Simulation summary

We ran DFT (r2SCAN) on the (021) facet of monoclinic Cu$_4$ScAl$_3$(SO$_4$)$_8$ (space group C2/m) and found that its specific surface energy is 0.55 J m⁻².

We ran DFT (r2SCAN) on the (110) facet of sigma-phase Ta$_2$Ir and found that its specific surface energy is 3.01 J m⁻².

We ran DFT (r2SCAN) on the (100) facet of monoclinic Ba(O$_2$)$_2$ (space group C2/c) and found that its specific surface energy is 0.25 J m⁻².

When the (010) facet of orthorhombic MgSnN$_2$ (space group Pna2$_1$) is calculated with DFT (r2SCAN), the specific surface energy is 1.76 J m⁻².

We ran DFT (r2SCAN) on the (-111) surface of FePd15Se32 (space group P-1) (remark: perhaps lowered by a distortion) and found that its specific surface energy is 0.53 J m⁻².

We ran r2SCAN+U on the (112) surface of La2NiO4 (space group P42/ncm) and found that its specific surface energy is 1.10 J m⁻².

When the (11$\bar{2}$3) facet of hexagonal WN$_2$ (space group P6$_4$22) is calculated with DFT (r2SCAN) (remark: may be polar), the specific surface energy is 1.53 J m⁻².

When the (105) surface of SmMn2Si2 (space group I4/mmm) is calculated with DFT (r2SCAN), the specific surface energy is 1.50 J m⁻².

We ran DFT (r2SCAN) on the (310) facet of tetragonal Ca$_4$CdO$_5$ (space group I4/m) and found that its specific surface energy is 0.78 J m⁻².

We ran r2SCAN+rVV10 on the (001) facet of monoclinic Pb$_7$MgTi$_{12}$O$_{32}$ (space group Cm) and found that its specific surface energy is 0.30 J m⁻².

When the (20$\bar{2}$3) facet of alpha-Hf is calculated with DFT (r2SCAN), the specific surface energy is 2.09 J m⁻².

We ran DFT (r2SCAN) on the (210) facet of tetragonal Ga$_2$AsSe (space group P4/mmm) and found that its specific surface energy is 0.28 J m⁻².

We ran DFT (r2SCAN) on the (100) facet of tetragonal Be$_2$SnGeP$_4$ (space group I$\bar{4}$) and found that its specific surface energy is 1.13 J m⁻².

When the (100) facet of cubic LiZrCu$_4$ (space group F$\bar{4}$3m) is calculated with DFT (r2SCAN), the specific surface energy is 1.49 J m⁻².

When the (010) facet of triclinic Mn$_4$Fe$_3$Ga$_2$ (space group P$\bar{1}$) is calculated with DFT (r2SCAN), the specific surface energy is 1.62 J m⁻².

We ran DFT (r2SCAN) on the (110) surface of Sr2V3O9 (space group Cc) and found that its specific surface energy is 0.77 J m⁻².